{"formula": "O on C's site with added H near the interface of nitrided SiO2 on the polar faces of 4H-SiC", "case": "6.8 Å into the 4H-SiC from interface 1, the Si face, (0001), of 4H-SiC against nitrided SiO2", "xc": "r2SCAN meta-GGA", "remark": "one site in one model; the passivant doesn't stay bonded at the defect; the same calculation in HSE06 missed its lab check", "(+1/0) charge transition level above the VBM of 4H-SiC [eV]": 2.42}
{"formula": "H_i near the Al2O3/4H-SiC(0001) interface", "case": "5.1 Å into the 4H-SiC from interface 2, the C face, (000-1), of 4H-SiC against Al2O3, bonded to 1 C + 1 Si at charge +1, bonded to 3 Si at charge -1", "xc": "HISS", "remark": "one site in one model; the same calculation in HSE06 missed its lab check", "(+1/-1) charge transition level above the VBM of 4H-SiC [eV]": 2.12}